Computed values

Formula; Symmetry; Theory; Remark; Result
Hg3MoN4; #31; PET-OMat-S (machine-learned potential); -; "shear modulus (Hill average) 22.60 GPa; Young's modulus (Hill average) 62.82 GPa; Poisson's ratio (Hill average) 0.390; longitudinal speed of sound in a polycrystal 3.630 km/s; transverse speed of sound in a polycrystal 1.544 km/s; elastic Debye temperature 204.1 K"
VCo3Te4; #215; PET-OMat-S (machine-learned potential); -; "shear modulus (Hill average) 8.00 GPa; Young's modulus (Hill average) 22.16 GPa; elastic constant C11 44.67 GPa; elastic constant C12 25.55 GPa; elastic constant C44 7.11 GPa; Poisson's ratio (Hill average) 0.384"
Mg2GeSiSb4; I-4; PET-OMat-S (machine-learned potential); -; "shear modulus (Hill average) 18.83 GPa; Young's modulus (Hill average) 48.77 GPa; elastic constant C11 58.85 GPa; elastic constant C12 31.75 GPa; elastic constant C13 31.23 GPa; elastic constant C33 51.55 GPa"
RuIrGa2; #123; PET-MAD-S 1.6 (machine-learned potential); -; "shear modulus (Hill average) 92.22 GPa; Young's modulus (Hill average) 239.3 GPa; elastic constant C11 314.2 GPa; elastic constant C12 142.0 GPa; elastic constant C13 130.7 GPa; elastic constant C33 334.5 GPa"
NaSr2LaSe4; #10; PET-OMAD-S (machine-learned potential); -; "shear modulus (Hill average) 20.80 GPa; Young's modulus (Hill average) 52.97 GPa; Poisson's ratio (Hill average) 0.273; longitudinal speed of sound in a polycrystal 3.765 km/s; transverse speed of sound in a polycrystal 2.103 km/s; elastic Debye temperature 227.4 K"
NaMgBi; #166; PET-MAD-S 1.6 (machine-learned potential); -; "shear modulus (Hill average) 17.18 GPa; Young's modulus (Hill average) 42.82 GPa; elastic constant C11 56.56 GPa; elastic constant C12 18.58 GPa; elastic constant C13 15.49 GPa; elastic constant C33 43.57 GPa"
LiScSnPbO6; #146; PBEsol; -; "shear modulus (Hill average) 60.45 GPa; Young's modulus (Hill average) 155.0 GPa; elastic constant C11 218.4 GPa; elastic constant C12 93.83 GPa; elastic constant C13 71.57 GPa; elastic constant C33 170.6 GPa"
strontium hexafluorogermanate; #225; PBEsol; -; "shear modulus (Hill average) 20.59 GPa; Young's modulus (Hill average) 54.91 GPa; elastic constant C11 144.3 GPa; elastic constant C12 10.27 GPa; elastic constant C44 6.64 GPa"
Hg4CdS5; #119; PET-OMAD-S (machine-learned potential); -; "shear modulus (Hill average) 14.57 GPa; Young's modulus (Hill average) 40.38 GPa; elastic constant C11 84.25 GPa; elastic constant C12 38.79 GPa; elastic constant C13 54.13 GPa; elastic constant C33 68.12 GPa"
InAlS2; I4/mcm; PET-OMat-S (machine-learned potential); -; "shear modulus (Hill average) 22.40 GPa; Young's modulus (Hill average) 54.20 GPa; elastic constant C11 58.24 GPa; elastic constant C12 17.37 GPa; elastic constant C13 6.34 GPa; elastic constant C33 109.3 GPa"
Sc2HfAu2; #164; PET-MAD-S 1.6 (machine-learned potential); -; "shear modulus (Hill average) 29.65 GPa; Young's modulus (Hill average) 81.47 GPa; elastic constant C11 148.6 GPa; elastic constant C12 101.8 GPa; elastic constant C13 80.32 GPa; elastic constant C33 146.8 GPa"
Ga2AlPSb2; #156; HISS; -; "shear modulus (Hill average) 41.90 GPa; Young's modulus (Hill average) 104.1 GPa; elastic constant C11 126.0 GPa; elastic constant C12 36.78 GPa; elastic constant C13 33.57 GPa; elastic constant C33 145.9 GPa"
In2Al5N4As3; #8; MACE-MPA-0 (machine-learned potential); doubtful: it relaxed to a cell whose proportions differ from the given one's by over 8%; "shear modulus (Hill average) 37.93 GPa; Young's modulus (Hill average) 101.4 GPa; Poisson's ratio (Hill average) 0.337; Vickers hardness (empirical estimate) 5.728 GPa; longitudinal speed of sound in a polycrystal 5.719 km/s; transverse speed of sound in a polycrystal 2.839 km/s"
Al2GaB2P5; Cm; PBEsol; -; "shear modulus (Hill average) 69.43 GPa; Young's modulus (Hill average) 170.9 GPa; highest zone-centre vibration of the computed cell 686.1 cm⁻¹; energy of mixing from Al3B2P5 and Ga3B2P5 in the Imm2 structure -1.295 meV/atom; Poisson's ratio (Hill average) 0.231; Vickers hardness (empirical estimate) 10.48 GPa"
Co5AlIn2; #139; MACE-MPA-0 (machine-learned potential); -; "shear modulus (Hill average) 68.20 GPa; Young's modulus (Hill average) 178.3 GPa; highest zone-centre vibration of the computed cell 292.4 cm⁻¹; Poisson's ratio (Hill average) 0.307; longitudinal speed of sound in a polycrystal 5.355 km/s; transverse speed of sound in a polycrystal 2.826 km/s"
HfTeH2; #160; PET-OMAD-S (machine-learned potential); -; "shear modulus (Hill average) 78.54 GPa; Young's modulus (Hill average) 183.8 GPa; elastic constant C11 210.6 GPa; elastic constant C12 23.86 GPa; elastic constant C13 34.72 GPa; elastic constant C33 228.7 GPa"
RbNaTeI6; P312; PET-MAD-S 1.6 (machine-learned potential); doubtful: it relaxed to a cell whose proportions differ from the given one's by over 8%; "shear modulus (Hill average) 4.31 GPa; Young's modulus (Hill average) 11.17 GPa; elastic constant C11 14.89 GPa; elastic constant C12 6.46 GPa; elastic constant C13 6.76 GPa; elastic constant C33 12.47 GPa"
Ba3Hf2ZrO9; #65; SevenNet-l3i5 (machine-learned potential); -; "shear modulus (Hill average) 94.76 GPa; Young's modulus (Hill average) 236.1 GPa; Poisson's ratio (Hill average) 0.245; longitudinal speed of sound in a polycrystal 6.165 km/s; transverse speed of sound in a polycrystal 3.580 km/s; elastic Debye temperature 479.2 K"
AgCu2Ti; #119; PET-OMat-S (machine-learned potential); -; "shear modulus (Hill average) 31.46 GPa; Young's modulus (Hill average) 87.09 GPa; elastic constant C11 139.6 GPa; elastic constant C12 125.5 GPa; elastic constant C13 112.9 GPa; elastic constant C33 147.4 GPa"
La4Ga3Si5; #8; PET-OMat-S (machine-learned potential); -; "shear modulus (Hill average) 44.04 GPa; Young's modulus (Hill average) 109.0 GPa; Poisson's ratio (Hill average) 0.237; longitudinal speed of sound in a polycrystal 4.776 km/s; transverse speed of sound in a polycrystal 2.803 km/s; elastic Debye temperature 328.4 K"
PbSb2SnO6; #146; MACE-MPA-0+D3(BJ) (machine-learned potential); -; "shear modulus (Hill average) 10.61 GPa; Young's modulus (Hill average) 28.60 GPa; elastic constant C11 76.95 GPa; elastic constant C12 42.37 GPa; elastic constant C13 10.75 GPa; elastic constant C33 35.89 GPa"
PdPtS4Cl4; P-1; PET-OMAD-S+D3(BJ) (machine-learned potential); -; "shear modulus (Hill average) 23.09 GPa; Young's modulus (Hill average) 58.30 GPa; highest zone-centre vibration of the computed cell 448.6 cm⁻¹; energy of mixing from PtS2Cl2 and PdS2Cl2 in the C2/m structure -1.117 meV/atom; Poisson's ratio (Hill average) 0.263"
CGeSi4; #44; PET-OMAD-S (machine-learned potential); -; "shear modulus (Hill average) 59.69 GPa; Young's modulus (Hill average) 151.4 GPa; Poisson's ratio (Hill average) 0.268; Vickers hardness (empirical estimate) 9.013 GPa; longitudinal speed of sound in a polycrystal 7.580 km/s; transverse speed of sound in a polycrystal 4.267 km/s"
Mn3Sn2Al; Cmmm; PET-OMat-S (machine-learned potential); not the ground state; "shear modulus (Hill average) 33.59 GPa; Young's modulus (Hill average) 83.36 GPa; Poisson's ratio (Hill average) 0.241; longitudinal speed of sound in a polycrystal 3.687 km/s; transverse speed of sound in a polycrystal 2.154 km/s; elastic Debye temperature 279.9 K"